Crystal; System; Method; Remark; Thermochemical reaction threshold ΔE(0 K) [eV]
the gas-phase dissociative ionization e⁻ + B(CH2Ph)Cl2 → BCl2 + CH2Ph⁺ + 2 e⁻; -; CCSD(T)//ωB97X-D3(BJ); not checked against measurements; 11.18
gas-phase dissociative ionization e⁻ + Te(NMe2) → Te + NMe2⁺ (rearranged) + 2 e⁻; -; ωB97M-V//ωB97X-D3(BJ); not checked against measurements; 7.59
electron-attachment-induced CO loss from gas-phase Pt(CO)3 giving Pt(CO)2⁻; -; CCSD(T)//ωB97X-D3(BJ); not checked against measurements; -0.06
gas-phase ion-pair formation e⁻ + Mn(OH)(acac) → Mn(OH)⁺ + acac⁻ + e⁻; acac: acetylacetonato; B2GP-PLYP-D3(BJ)//ωB97X-D3(BJ); not checked against measurements; 9.22
the gas-phase dissociative ionization e⁻ + Pt(MeCp)Me2(NH2) → PtMe2(NH2) + MeCp⁺ + 2 e⁻; -; ωB97M-V//ωB97X-D3(BJ); "not checked against measurements; a ground state's spin is unsure"; 10.58
gas-phase dissociative electron attachment e⁻ + Pt(MeCp)Me2(NH2) → PtMe2(NH2) + MeCp⁻; -; ωB97M-V//ωB97X-D3(BJ); not checked against measurements; 0.97
gas-phase dissociative electron attachment e⁻ + NbPhCl4 → NbCl4⁻ + Ph; -; r2SCAN-D4//ωB97X-D3(BJ); not checked against measurements; -0.33
the gas-phase dissociative ionization e⁻ + MnCp(CO)2(N2) → MnCp(CO)2 + N2⁺ + 2 e⁻; -; PBE0-D3(BJ)//ωB97X-D3(BJ); "the double hybrid and the other functionals disagree; a ground state's spin is unsure"; 16.62